{"compound": "a-HfO2 (F coverage: 6.7 nm⁻²)", "system": "reaction F* + BuSH → SBu* + HF (BuSH = butanethiol), cell footprint 1.19 nm², gas pressure set to 10 Pa", "method": "transition-state theory on rev-vdW-DF2//r2SCAN+rVV10", "remark": "this method missed its lab check on sticking probabilities; includes a rearrangement of the surface; one patch of a glass that a learned potential made; other bonds change too; the slab has a lower form", "log10 of the net rate per site in s⁻¹ at 150 °C, for this reaction in the absence of competing ones": -7.7, "log10 of the net rate per site in s⁻¹ at 250 °C, for this reaction in the absence of competing ones": -6.0, "log10 of the net rate per site in s⁻¹ at 350 °C, for this reaction in the absence of competing ones": -5.0, "log10 of the net rate per site in s⁻¹ at 450 °C, for this reaction in the absence of competing ones": -4.3}
{"compound": "amorphous Si3N4 with 4.3 NH2 and 4.3 NH per 100 Å² of surface", "system": "reaction [C3H4F3S]* + MoO2Cl2 → Cl* + [C3H4F3S]MoO2Cl at a full inhibitor layer of CF3C2H4SH (bound by CF3C2H4SH + NH2* → C3H4SF3* + NH3; 3.4 per nm²), cell footprint 1.16 nm², gas pressure set to 10 Pa", "method": "transition-state theory on rev-vdW-DF2//r2SCAN+rVV10", "remark": "not checked against measurements; from a constrained structure, not a true saddle; its edge-sharing tetrahedra may be unusually reactive; one patch of a glass that a learned potential made; the slab has a lower form; the true top may be higher; with estimated vibrations", "log10 of the net rate per site in s⁻¹ at 250 °C, for this reaction in the absence of competing ones": -1.0, "log10 of the net rate per site in s⁻¹ at 400 °C, for this reaction in the absence of competing ones": -0.8, "log10 of the net rate per site in s⁻¹ at 550 °C, for this reaction in the absence of competing ones": -0.7}
{"compound": "clean Cu(111) surface", "system": "reaction RuO4 → RuO3* + O* at a full inhibitor layer of acetylacetone (enol) (bound by Hacac → C5H7O2* + ½ H2; 2.7 per nm²), cell footprint 1.48 nm², gas pressure set to 10 Pa", "method": "transition-state theory on rev-vdW-DF2//r2SCAN+rVV10", "remark": "not checked against measurements; the inhibitors move aside, over an unknown barrier; the product can fall back, so it assumes a further step that takes 1 s; with estimated vibrations", "log10 of the net rate per site in s⁻¹ at 150 °C, for this reaction in the absence of competing ones": -6.7, "log10 of the net rate per site in s⁻¹ at 250 °C, for this reaction in the absence of competing ones": -5.3, "log10 of the net rate per site in s⁻¹ at 350 °C, for this reaction in the absence of competing ones": -4.3}
{"compound": "clean W(110) surface", "system": "reaction Mo(NMe2)4 → Mo(NMe2)3* + NMe2* (Mo(NMe2)4 = tetrakis(dimethylamido)molybdenum) at a full inhibitor layer of (dimethylamino)trimethylsilane (bound by SiMe3(NMe2) → SiC5H14N* + ½ H2; 2.0 per nm²), less one molecule per cell,, cell footprint 1.48 nm², gas pressure set to 10 Pa", "method": "transition-state theory on r2SCAN+rVV10", "remark": "not checked against measurements; the product can fall back, so it assumes a further step that takes 1 s; with estimated vibrations", "log10 of the net rate per site in s⁻¹ at 150 °C, for this reaction in the absence of competing ones": -1.0, "log10 of the net rate per site in s⁻¹ at 250 °C, for this reaction in the absence of competing ones": -0.6, "log10 of the net rate per site in s⁻¹ at 350 °C, for this reaction in the absence of competing ones": -0.3}
{"compound": "clean Ru(0001) surface", "system": "reaction [C4H9S]* + Ru(cymene)(chd) → [C4H9S]Ru(cymene)* + chd (Ru(cymene)(chd) = (1,3-cyclohexadiene)(p-cymene)ruthenium) at a full inhibitor layer of butanethiol (bound by BuSH → C4H9S* + ½ H2; 5.7 per nm²), less one molecule per cell,, cell footprint 1.57 nm², gas pressure set to 10 Pa", "method": "transition-state theory on rev-vdW-DF2//r2SCAN+rVV10", "remark": "not checked against measurements; from a constrained structure, not a true saddle; its electronic state is in doubt; the final products' energy is unknown; with estimated vibrations", "log10 of the net rate per site in s⁻¹ at 150 °C, for this reaction in the absence of competing ones": -55.0, "log10 of the net rate per site in s⁻¹ at 250 °C, for this reaction in the absence of competing ones": -45.0, "log10 of the net rate per site in s⁻¹ at 350 °C, for this reaction in the absence of competing ones": -38.2}
{"compound": "OH-terminated amorphous Ta2O5 (4.7 OH nm⁻²)", "system": "reaction O-H* + MoO2Cl2 → O-MoOCl2(OH)* at a full inhibitor layer of trimethoxy(propyl)silane (bound by Si(nPr)(OMe)3 + H* → SiC5H13O2* + CH4O; 1.6 per nm²), cell footprint 1.27 nm², gas pressure set to 10 Pa", "method": "transition-state theory on r2SCAN+rVV10", "remark": "not checked against measurements; one patch of a glass that a learned potential made; the product can fall back, so it assumes a further step that takes 1 s; the slab has a lower form; with estimated vibrations", "log10 of the net rate per site in s⁻¹ at 250 °C, for this reaction in the absence of competing ones": -4.9, "log10 of the net rate per site in s⁻¹ at 400 °C, for this reaction in the absence of competing ones": -6.9, "log10 of the net rate per site in s⁻¹ at 550 °C, for this reaction in the absence of competing ones": -8.1}
{"compound": "OH-terminated amorphous Al2O3 (7.2 OH nm⁻²)", "system": "reaction O-H* + Mo(NMe2)4 → O-Mo(NMe2)3* + HNMe2 (Mo(NMe2)4 = tetrakis(dimethylamido)molybdenum) at a full inhibitor layer of (dimethylamino)trimethylsilane (bound by SiMe3(NMe2) + H* → SiC3H9* + C2H7N; 2.7 per nm²), cell footprint 1.11 nm², gas pressure set to 10 Pa", "method": "transition-state theory on r2SCAN+rVV10", "remark": "not checked against measurements; one patch of a glass that a learned potential made; the slab has a lower form; with estimated vibrations", "log10 of the net rate per site in s⁻¹ at 150 °C, for this reaction in the absence of competing ones": -25.0, "log10 of the net rate per site in s⁻¹ at 250 °C, for this reaction in the absence of competing ones": -21.3, "log10 of the net rate per site in s⁻¹ at 350 °C, for this reaction in the absence of competing ones": -18.7}
{"compound": "bare TiN(100)", "system": "reaction [C5H7O2]* + Ru(EtCp)2 → EtCp* + [C5H7O2]Ru(EtCp)* (Ru(EtCp)2 = bis(ethylcyclopentadienyl)ruthenium) at a full inhibitor layer of acetylacetone (enol) (bound by Hacac → C5H7O2* + ½ H2; 3.4 per nm²), less one molecule per cell,, 1.78 nm² cell, gas at 10 Pa", "method": "transition-state theory on r2SCAN+rVV10", "remark": "not checked against measurements; a structure isn't fully relaxed; from a constrained structure, not a true saddle; its electronic state is in doubt; the final products' energy is unknown; with estimated vibrations", "log10 of the net rate per site in s⁻¹ at 150 °C, for this reaction in the absence of competing ones": -48.6, "log10 of the net rate per site in s⁻¹ at 250 °C, for this reaction in the absence of competing ones": -39.5, "log10 of the net rate per site in s⁻¹ at 350 °C, for this reaction in the absence of competing ones": -33.3}